Computed values

1. RbIO2F2 (space group Pca21): r2SCAN bulk modulus B 22 GPa
2. Hf2Pd2In (space group P4/mbm): r2SCAN bulk modulus B 147 GPa
3. Pr₂Bi (space group I4/mmm): r²SCAN+rVV10 bulk modulus B 57 GPa
4. YV₆Sn₆ (space group P6/mmm): r2SCAN bulk modulus B 129 GPa